Calculated properties

- Ru(0001), with a quarter layer of O in hcp hollows (2×2), Si atom (in H4NSi3; bonded to H and N, and to O and 2 Ru of the surface; one of 2 alike) of reacted trisilylamine (split into H4NSi3 (on O and Ru) and 5 × H (on Ru)), coverage 0.99 per nm²: r2SCAN ΔSCF on r2SCAN+rVV10 geometries (remark: not checked against measurements; other products may be lower) core-level Si 2p3/2 binding-energy shift (relative to Si bonded to 3 H and N in gaseous SiH3(NSi2H6), after adding the adsorbate-free surface's work function) -0.97 eV, initial-state part of the Si 2p3/2 shift (relative to Si bonded to 3 H and N in gaseous SiH3(NSi2H6), after adding the adsorbate-free surface's work function) 1.94 eV, final-state (screening) part of the Si 2p3/2 shift (relative to Si bonded to 3 H and N in gaseous SiH3(NSi2H6), after adding the adsorbate-free surface's work function) -2.91 eV
- adsorbate-free W(110), Si atom (bonded to N and 3 C; one of 2 alike) of intact adsorbed SiMe3(NHSiMe3), surface coverage 0.88 nm⁻²: PBEsol ΔSCF on r2SCAN+rVV10 geometries (remark: not checked against measurements; at best metastable, as a reacted form is lower) core-level Si 2p3/2 binding-energy shift (relative to Si bonded to N and 3 C in gaseous SiMe3(NHSiMe3), after adding the adsorbate-free surface's work function) 0.12 eV
- amorphous Al2O3 with 7.2 OH per nm², Si atom (bonded to 4 F, and to O of the surface) of intact adsorbed SiF4, coverage 0.90 per nm²: r2SCAN ΔSCF on r2SCAN+rVV10 geometries (remark: not checked against measurements; one small patch, and a learned potential made the glass; the surface is metastable, as it has a lower form; a bond of the surface opens) core-level Si 2p3/2 binding-energy shift (relative to Si bonded to 4 F in gaseous SiF4) -2.31 eV, initial-state part of the Si 2p3/2 shift (relative to Si bonded to 4 F in gaseous SiF4) -0.80 eV, final-state (screening) part of the Si 2p3/2 shift (relative to Si bonded to 4 F in gaseous SiF4) -1.51 eV
- α-cristobalite SiO2(101) with 4.9 single silanols per nm², Si atom (in C4H12N2Si; bonded to 2 N, and to O of the surface) of the adsorbed product of the step O-SiH(NMe2)2* + H → O-Si(NMe2)2* + H2 (earlier: SiH(NMe2)3 binds at O-H and loses NMe2 as HNMe2), coverage 0.61 per nm²: HSE06 ΔSCF on r2SCAN+rVV10 geometries (remark: not checked against measurements; the product may have lower forms) core-level Si 2p3/2 binding-energy shift (relative to Si bonded to H and 3 N in gaseous SiH(NMe2)3) 0.83 eV
- β-Si3N4(0001) with 6.0 NH2 and 6.0 NH per nm², Si atom (in SiH2; bonded to 2 H, and to N of the surface) of the adsorbed product of the step N-SiH3* + H → N-SiH2* + H2 (earlier: SiH3(NiPr2) binds at N-H and loses NiPr2 as HNiPr2), coverage 0.67 per nm²: HSE06 ΔSCF on r2SCAN+rVV10 geometries (remark: not checked against measurements; the product may have lower forms; less sure, as electrons probably drifted into a level that the hole pulls down) core-level Si 2p3/2 binding-energy shift (relative to Si bonded to 3 H and N in gaseous SiH3(NiPr2)) -1.56 eV
- bare, unpassivated (110) RuAl, Si atom (in BrSi; bonded to Br, and to 2 Ru of the surface) of reacted SiBr4 (split into BrSi (on Ru), 2 × Br (on Al and Ru) and Br (on Ru)), surface coverage 1.00 nm⁻²: r2SCAN ΔSCF on r2SCAN+rVV10 geometries (remark: not checked against measurements; other products may be lower) core-level Si 2p3/2 binding-energy shift (relative to Si bonded to 4 Br in gaseous SiBr4, after adding the adsorbate-free surface's work function) -5.25 eV, initial-state part of the Si 2p3/2 shift (relative to Si bonded to 4 Br in gaseous SiBr4, after adding the adsorbate-free surface's work function) -2.29 eV, final-state (screening) part of the Si 2p3/2 shift (relative to Si bonded to 4 Br in gaseous SiBr4, after adding the adsorbate-free surface's work function) -2.96 eV
- hydroxylated monoclinic HfO2(-111), with 2.3 terminal OH and 2.3 bridging OH per nm², Si atom (bonded to N and 3 C) of intact adsorbed trimethyl(pyrrolidino)silane, coverage 0.76 per nm²: PBEsol ΔSCF on r2SCAN+rVV10 geometries (remark: not checked against measurements) core-level Si 2p3/2 binding-energy shift (relative to Si bonded to N and 3 C in gaseous SiMe3(NC4H8)) 0.17 eV
- bare Mo(110), Si atom (in C3H7Si; bonded to C, and to 4 Mo of the surface) of reacted Si(nPr)Cl3 (split into C3H7Si (on Mo) and 3 × Cl (on Mo)), coverage 0.89 per nm²: PBEsol ΔSCF on r2SCAN+rVV10 geometries (remark: not checked against measurements; other products may be lower) core-level Si 2p3/2 binding-energy shift (relative to Si bonded to C and 3 Cl in gaseous Si(nPr)Cl3, after adding the adsorbate-free surface's work function) -5.23 eV
- bare, unpassivated (-111) surface of the monoclinic polymorph of ZrO2, Si atom (in Cl2HSi; bonded to H and 2 Cl, and to O of the surface) of reacted SiHCl3 (split into Cl2HSi (on O and Zr) and Cl (on Zr)), surface coverage 0.75 nm⁻²: r2SCAN ΔSCF on r2SCAN+rVV10 geometries (remark: not checked against measurements; other products may be lower) core-level Si 2p3/2 binding-energy shift (relative to Si bonded to H and 3 Cl in gaseous SiHCl3) -1.36 eV, initial-state part of the Si 2p3/2 shift (relative to Si bonded to H and 3 Cl in gaseous SiHCl3) -0.19 eV, final-state (screening) part of the Si 2p3/2 shift (relative to Si bonded to H and 3 Cl in gaseous SiHCl3) -1.17 eV
- bare Si(100), with buckled dimers (p(2×2)), Si atom (bonded to 3 C and Cl) of intact adsorbed SiMe3Cl, coverage 0.85 per nm²: PBEsol ΔSCF on r2SCAN+rVV10 geometries (remark: not checked against measurements; at best metastable, as a reacted form is lower; less sure, as electrons probably drifted into a level that the hole pulls down) core-level Si 2p3/2 binding-energy shift (relative to Si bonded to 3 C and Cl in gaseous SiMe3Cl) -0.07 eV
- clean NiSi(010) (Pnma setting, b the shortest axis), Si atom (bonded to O and 3 C) of intact adsorbed SiMe3(OMe), surface coverage 0.89 nm⁻²: r2SCAN ΔSCF on r2SCAN+rVV10 geometries (remark: not checked against measurements; the thin slab distorts; the surface is metastable, as it has a lower form; the hole is probably overscreened in this small cell) core-level Si 2p3/2 binding-energy shift (relative to Si bonded to O and 3 C in gaseous SiMe3(OMe), after adding the adsorbate-free surface's work function) 0.58 eV, final-state (screening) part of the Si 2p3/2 shift (relative to Si bonded to O and 3 C in gaseous SiMe3(OMe), after adding the adsorbate-free surface's work function) -1.71 eV
- bare amorphous InGaZnO4, Si atom (bonded to N and 3 C) of intact adsorbed SiMe3(NMe2), coverage 0.86 per nm²: HSE06 ΔSCF on r2SCAN+rVV10 geometries (remark: not checked against measurements; one small patch, and a learned potential made the glass) core-level Si 2p3/2 binding-energy shift (relative to Si bonded to N and 3 C in gaseous SiMe3(NMe2)) 0.93 eV
- hydroxylated (0001) surface of wurtzite ZnO with 5.6 bridging OH groups per nm², Si atom (in ClH2Si; bonded to 2 H and Cl, and to O of the surface) of the adsorbed product of the step O-H* + SiH2Cl2 → O-SiH2Cl* + HCl, surface coverage 0.92 nm⁻²: HSE06 ΔSCF on r2SCAN+rVV10 geometries (remark: not checked against measurements; the slab has an unscreened polarization field; the product may have lower forms) core-level Si 2p3/2 binding-energy shift (relative to Si bonded to 2 H and 2 Cl in gaseous SiH2Cl2) -3.36 eV
- adsorbate-free Rh(111), Si atom (bonded to 3 Cl and Si; one of 2 alike) of intact adsorbed Si2Cl6, surface coverage 1.01 nm⁻²: PBEsol ΔSCF on r2SCAN+rVV10 geometries (remark: not checked against measurements; at best metastable, as a reacted form is lower) core-level Si 2p3/2 binding-energy shift (relative to Si bonded to 3 Cl and Si in gaseous Si2Cl6, after adding the adsorbate-free surface's work function) -1.55 eV
- (2×2) phase of fcc-site O on Ir(111) at 1/4 ML coverage, Si atom (bonded to 2 H and 2 Cl) of intact adsorbed SiH2Cl2, surface coverage 0.98 nm⁻²: r2SCAN ΔSCF on r2SCAN+rVV10 geometries (remark: not checked against measurements; at best metastable, as a reacted form is lower) core-level Si 2p3/2 binding-energy shift (relative to Si bonded to 2 H and 2 Cl in gaseous SiH2Cl2, after adding the adsorbate-free surface's work function) -1.51 eV, initial-state part of the Si 2p3/2 shift (relative to Si bonded to 2 H and 2 Cl in gaseous SiH2Cl2, after adding the adsorbate-free surface's work function) 1.43 eV, final-state (screening) part of the Si 2p3/2 shift (relative to Si bonded to 2 H and 2 Cl in gaseous SiH2Cl2, after adding the adsorbate-free surface's work function) -2.94 eV
- bare, unpassivated (10-10) AlN, Si atom (in C2H7Si; bonded to H and 2 C, and to N of the surface) of reacted SiHMe3 (split into C2H7Si (on Al and N) and CH3 (on Al)), surface coverage 1.08 nm⁻²: HSE06 ΔSCF on r2SCAN+rVV10 geometries (remark: not checked against measurements; other products may be lower) core-level Si 2p3/2 binding-energy shift (relative to Si bonded to H and 3 C in gaseous SiHMe3) 0.18 eV